DFT results

Ca$_5$MgCu (P4/mmm, #123) | r²SCAN | atomic volume 33.5 Å^3/atom
TiTaMnRh (P4mm, #99) | r²SCAN | atomic volume 14.4 Å^3/atom
Sc$_3$Ir$_3$Ge$_2$B (P-62m, #189) | r²SCAN | atomic volume 15.1 Å^3/atom
Y$_4$Ag$_3$In (R-3m, #166) | r²SCAN | atomic volume 24.6 Å^3/atom
ScCoAs (P-62m, #189) | r²SCAN | atomic volume 15.1 Å^3/atom
Sr$_3$Cu$_2$Si$_3$ (Cmcm, #63) | r²SCAN | atomic volume 23.8 Å^3/atom
La2NiAg (P4/mmm) | r²SCAN | atomic volume 24.8 Å^3/atom
Ac$_3$ZnFe$_2$O$_9$ (P-3m1, #164) | r²SCAN+U | atomic volume 12.5 Å^3/atom